First-principles data

* Bi2GaO9VZr (No. 8): r2SCAN+rVV10 theoretical density 7.06 g/cm^3, energy relative to competing phases 98 meV atom⁻¹, cohesive energy Ec 5.47 eV/atom